Calculated properties

Task: estimate the r2SCAN-D4//ωB97X-D3(BJ) result for the gas-phase dissociative electron attachment e⁻ + GaMeBr → GaBr⁻ + CH3 (remark: not checked against measurements).
Answer: thermochemical onset at 0 K 0.46 eV

Task: estimate the ωB97M-V//ωB97X-D3(BJ) result for the gas-phase dissociative ionization e⁻ + AlCl2(OEt) → AlCl2 + OEt⁺ (rearranged) + 2 e⁻ (remark: not checked against measurements).
Answer: thermochemical onset at 0 K 11.11 eV

Q: What does r2SCAN+rVV10 give for the ligand transfer F* + AlCl(CH3)2 → CH3* + AlFCl(CH3), which hands CH3 to a top Al atom (originally bonded to 2 O and 2 F) on am-Al2O3 with 7.2 F per nm² of surface (periodic surface cell, 1.11 nm² in area) (remark: not checked against measurements; one patch of a glass that a learned potential made; the surface is metastable, as it has a lower form)?
A: The reactant adsorption energy before reaction (negative means binding) is -1.98 eV, the reaction energy at infinite separation of both reactants and products is -0.10 eV, the energy change from the separated reactants to the products as adsorbed, desorption not included is -1.45 eV and the desorption energy of the gaseous reaction product is 1.34 eV.

Q: What does RPBE//rev-vdW-DF2 give for the decomposition of surface-bound CH3CO to surface-bound CH3C and oxygen adatom on Ir(211) (remark: not checked against measurements)?
A: The Δ_rE for separately adsorbed species is -0.18 eV.

Task: estimate the rev-vdW-DF2 result for the Rh(C2H4) adsorbate on Rh(211) (remark: this method missed its lab check).
Answer: formation energy referenced to solid Rh and gas-phase CH4 and H2 1.18 eV

Task: estimate the PBEsol result for O diffusion along the Σ13 (510)[001] symmetric tilt grain boundary in bcc Mo (remark: the same calculation in r2SCAN missed its lab check).
Answer: E_seg relative to the most stable bulk Mo site (negative = bound) -2.60 eV

Q: What does r2SCAN give for an O vacancy (charge +1; the missing O was bonded to 1 Ga and 2 Zn; nearest metals Zn at 1.5 Å, Ga at 2.0 Å, Zn at 2.8 Å, Ga at 3.0 Å and Zn at 3.1 Å) in a-Ga-Zn-O (cation ratio Ga:Zn = 2:1) (remark: not checked against measurements; a learned potential made the glass; this form is never the stable one in HSE06)?
A: The square root of the second central moment of the full EPR spectrum due to In, Ga and H hyperfine interactions is 26.0 mT, the overall ESR hyperfine broadening from In, Ga and H nuclei (standard deviation σ, single dominant nucleus excluded) is 2.2 mT and the spin participation ratio (as a fraction of a cell of about 170 atoms) is 0.047.

Task: estimate the PBEsol ΔSCF on r2SCAN+rVV10 geometries result for a surface N atom (bonded to H and 2 Hf, and to Hf of the adsorbate; 0.1 Å below the adsorbate-free surface's top heavy atom) beside the adsorbed product of the step N-H* + HfCl4 → N-HfCl3* + HCl on aminated m-HfO2(001) with 3.8 bridging NH2/nm² and 3.8 bridging OH/nm² (adsorbate coverage of 0.95 per nm²) (remark: its lab check passed, but had no case like this; the surface is metastable, as it has a lower form; the product may have lower forms).
Answer: N 1s core ionization energy (relative to the vacuum level of the surface with no adsorbate, calibrated using one experimental peak) 401.02 eV

Task: estimate the HSE06 ΔSCF on r2SCAN+rVV10 geometries result for an O atom (in HHfI2O; bonded to H and Hf; accepting an H bond from O) of the adsorbed product of the step O-HfI3* + H2O → O-HfI2(OH)* + HI (earlier: HfI4 binds at O-H and loses I as HI) on α-cristobalite SiO2(101) surface with 4.9 single silanol groups per nm² (adsorbate coverage of 0.61 per nm²) (remark: its lab check passed, but had no case like this; the product may have lower forms).
Answer: O 1s core ionization energy (relative to the vacuum level of the surface with no adsorbate, calibrated using one experimental peak) 537.85 eV and O 1s chemical shift referenced to the substrate's own O 1s line -0.10 eV

Q: What does ωB97M-V//ωB97X-D3(BJ) give for gaseous SiMeCl3 (name: trichloro(methyl)silane) (remark: not checked against measurements)?
A: The vertical IP is 11.57 eV, the IP_ad is 10.74 eV and the vertical detachment energy of the anion is 2.42 eV.

Q: What does binary-encounter-Bethe (BEB) theory on Hartree-Fock orbitals with an ωB97M-V threshold give for gaseous GaH2(SMe) (name: dihydrido(methanethiolato)gallium) (remark: not checked against measurements)?
A: The total electron ionization cross section at 70 eV is 10.4 Å², the total electron ionization cross section at 100 eV is 9.94 Å², the total electron ionization cross section at 200 eV is 7.75 Å², the total electron ionization cross section at 500 eV is 4.61 Å² and the total electron ionization cross section at 1000 eV is 2.85 Å².

Q: What does r2SCAN give for a freestanding (100) thin film (t = 0.64 nm) of cubic titanium mononitride (TiN) (space group Fm-3m) (3 atomic layers thick, top surface covered by an ordered oxygen overlayer at 5.6 atoms nm⁻²) (remark: not checked against measurements; partly reconstructed from the ideal cut)?
A: The adsorption energy per O atom relative to ½ O2 (negative = bound, no ZPE) is -2.81 eV.

Q: What does r2SCAN give for a Ga atom (bonded to 4 O; 3.76 Å from the defect) at an O vacancy holding one H (charge -1; as H on metal; the missing O was bonded to 1 Ga and 2 Zn; nearest metals Ga at 1.8 Å, Zn at 2.1 Å, Zn at 2.6 Å, In at 2.9 Å and Ga at 3.1 Å) in low-density amorphous InGaZnO4 (5.53 g/cm³) (remark: such values missed their lab check; a learned potential made the glass; the structure isn't a minimum in HSE06; it may ionize in a larger cell; metals trap two of the electrons, and in HSE06 such forms are almost never as stable as charge +1; includes a lasting rearrangement of the glass)?
A: The gallium-71 quadrupolar coupling C_Q is -13.0 MHz and the asymmetry parameter η of the electric field gradient tensor is 0.66.

Q: What does r2SCAN give for an O atom (bonded to 2 In and 2 Zn; 3.29 Å from the defect) at interstitial H (charge -1; as a hydroxyl; nearest metals Zn at 2.4 Å, Zn at 2.4 Å, Zn at 2.6 Å, In at 2.6 Å and In at 2.7 Å) in amorphous mixed oxide of indium, gallium and zinc in the atomic proportions 3:1:2 (remark: not checked against measurements; a learned potential made the glass; it may ionize in a larger cell; metals trap two of the electrons, and in HSE06 such forms are almost never as stable as charge +1; without the cell's charged background, about 0.2 eV higher per unit of positive charge; with the core hole its sign may differ)?
A: The O 1s binding energy shift without final-state effects, relative to the O average in the defect-free film is 0.46 eV and the initial-state chemical shift of the O 1s XPS binding energy from the same atom's defect-free value is -0.06 eV.

Q: What does r2SCAN+rVV10 give for zinc- and tungsten-codoped wurtzite GaN, with 6.25% and 2.08% of cation sites occupied, respectively (zero stress, single Ga44Zn3WN48 SQS, monodomain state) (remark: not checked against measurements)?
A: The elastic constant C11 is 348 GPa, the elastic constant C12 is 135 GPa, the elastic constant C13 is 98 GPa, the elastic constant C33 is 374 GPa and the elastic constant C44 is 91 GPa.

Q: What does PBEsol + dilute-defect thermodynamics give for Cu on Al's site in Cu2Al3 (space group P-3m1) (the 2d Al site) (remark: not checked against measurements)?
A: The low-T effective defect formation energy, E_f^eff, for the on-stoichiometry crystal is 0.25 eV.

Q: What does transition-state theory on r2SCAN-D4//PBE0-D3(BJ) give for the gas-phase reaction CoCl2 + H2 → CoHCl + HCl (remark: not checked against measurements; the saddle lies below the separated products; oxidative addition wasn't searched)?
A: The log10 of the reaction frequency per molecule (s⁻¹) in 100 Pa of co-reactant at 200 °C is -9.5, the log10 of the reaction frequency per molecule (s⁻¹) in 100 Pa of co-reactant at 300 °C is -6.6 and the log10 of the reaction frequency per molecule (s⁻¹) in 100 Pa of co-reactant at 400 °C is -4.8.

Task: estimate the RPBE on r2SCAN+rVV10 geometries result for single zirconium adatom on suspended monolayer MoSe2 (1H polytype) without defects (remark: the same calculation in r2SCAN+rVV10 missed its lab check).
Answer: transition-state energy relative to the isolated atom, for passage through the sheet -1.41 eV

Q: What does harmonic transition-state theory on RPBE//rev-vdW-DF2 give for the reaction SiH2Cl2* → SiH2Cl* + Cl* on Si-terminated C54-TiSi2(111) (remark: only an estimate, as no saddle converged)?
A: The 300 °C reverse rate constant per site at unit coverages, log10(k/s⁻¹) is 9.0 and the reactive sticking coefficient at 300 °C (log10) is -8.0.

Q: What does rev-vdW-DF2 give for the reaction Co(iPr-amd)* → Co(CH3CH(CH2)NC(CH3)NCH(CH3)CH3)* + H* on Co(0001) (iPr-amd: N,N'-diisopropylacetamidinate) (remark: this method puts whole depositions too far uphill)?
A: The Δ_rE for separately adsorbed species is -0.11 eV.

Task: estimate the r2SCAN-D4//ωB97X-D3(BJ) result for the gas-phase dissociative electron attachment e⁻ + ZrF2(OH)2 → ZrF(OH)2 + F⁻ (remark: not checked against measurements).
Answer: thermochemical onset at 0 K 3.39 eV

Q: What does r2SCAN+rVV10//rev-vdW-DF2 give for Ta-covered TaSi2(10-12) surface with Si termination (atomic Ta adlayer) (slab area 1.53 × 10⁻¹⁴ cm² per cell) (remark: not checked against measurements; the surface itself rearranges; may be far too high, as forms that rebuild the surface were set aside)?
A: The ΔE_f per adsorbate at 17.0 nm^-2 vs. Ta(s), mean is 0.36 eV and the ΔE_f per adsorbate at 17.7 nm^-2 vs. Ta(s), mean is 0.37 eV.

Q: What does harmonic transition-state theory on rev-vdW-DF2 give for the reaction Ni(iPr-dad)2* → Ni(iPr-dad)* + iPr-dad* on Al/Ni-terminated NiAl(110) (iPr-dad: 1,4-diisopropyl-1,4-diazabutadiene) (remark: this method missed its lab check on barriers; DFT didn't follow the whole path)?
A: The log10(k_f/s⁻¹) at 200 °C is 5.3, the log10(k_f/s⁻¹) at 300 °C is 6.5, the log10(k_f/s⁻¹) at 400 °C is 7.4, the 300 °C reverse rate constant per site at unit coverages, log10(k/s⁻¹) is -7.7 and the reactive sticking coefficient at 300 °C (log10) is -2.2.

Task: estimate the HSE06 result for Al on Si's site next to a vacancy of N in β-Si3N4 (space group P63/m) (charge -1, spin 1/2, on the N site with 3 Si at a mean 1.73 Å, about Cs symmetry, nucleus: N with 3 Si at 1.74 to 1.78 Å, 1.78 Å from the atom with the most spin).
Answer: isotropic hyperfine parameter A_iso of ¹⁴N 9.83 MHz, ¹⁴N anisotropic hyperfine constant b (A∥ = a + 2b) 0.82 MHz, ¹⁴N quadrupole coupling constant e²qQ/h -2.44 MHz, η_Q 0.05, Voronoi spin population of the atom 0.015 electrons and site-projected net spin of s character (PAW sphere) 0.003 electrons

Task: estimate the r2SCAN+rVV10 result for SiHMe3 adsorbed on bare InP(110) (adsorbed without dissociation, 0.68/nm²) (remark: this method missed its lab check).
Answer: adsorption energy, negative when adsorption is favourable -0.69 eV

Q: What does r2SCAN+rVV10 give for the reaction H2O(g) → OH* + H* (dissociative adsorption; OH goes to the Si adatom and H to the Si rest atom) at an adatom and the nearest rest atom (bare Si and bare Si) on clean Si(111)-2×2 with adatoms (simulation box cross-sectional area: 1.54 nm2) (remark: this method missed its lab check on barriers)?
A: The ΔE‡ relative to the adsorbed reactants is 0.16 eV, the E(TS) − E(separated reactants) is -0.20 eV and the E_a,rev is 2.35 eV.

Q: What does optB86b-vdW on r2SCAN geometries give for Na replacing Ti (Na(Ti)) in tetragonal titanium aluminum nitride (TiAlN2) (space group I41/amd) (chemically ordered alloy) (remark: not checked against measurements)?
A: The Na impurity formation energy, referenced to bulk Na and bulk Ti is 2.87 eV.

Q: What does CCSD(T)//ωB97X-D3(BJ) give for the gas-phase dissociative electron attachment e⁻ + AsH(tBu) → AsH + tBu⁻ (remark: not checked against measurements)?
A: The thermochemical onset at 0 K is 2.23 eV.

Task: estimate the optB88-vdW//rev-vdW-DF2 result for the reaction CH3OH* → CH2OH* + H* on Al/Ir-terminated IrAl(110) (remark: not checked against measurements).
Answer: Δ_rE for separately adsorbed species -0.21 eV

Task: estimate the rev-vdW-DF2//r2SCAN+rVV10 result for BCl3 adsorbed on hydroxylated bixbyite Y2O3(111), with 3.1 bridging OH per nm² (coverage 0.52 per nm², intact) (remark: not checked against measurements).
Answer: adsorption energy, negative when adsorption is favourable -3.17 eV

Q: What does r2SCAN give for a Ga vacancy with added H near the interface of amorphous Al2O3 on amorphous InGaZnO4 (z = 2.2 Å into amorphous InGaZnO4, with z = 0 at interface 1) (remark: one site in one model; an unsure charge correction; the passivant doesn't stay bonded at the defect; includes a wider rearrangement of the stack; not checked against measurements)?
A: The E_b (positive if bound) vs. interstitial H 4.7 Å into amorphous InGaZnO4, E_F at mid-gap of amorphous InGaZnO4 is 0.29 eV.

Q: What does r2SCAN give for HfO2 (polar orthorhombic Pca2₁) doped with Ca on 3.12% of the cation sublattice and charge-balanced by vacancies on 1.56% of O sites (stress-free, one Hf31CaO63 SQS, homogeneous ferroelectric reversal, oxygen shifting across the cation planes via the Pbcm phase) (remark: the same calculation in r2SCAN+rVV10 missed its lab check; real films switch at far lower fields)?
A: The theoretical intrinsic coercivity from the steepest slope of the polarization-reversal path, forward is 19.1 MV/cm and the E_c,int from the path's maximum slope, backward direction is 19.1 MV/cm.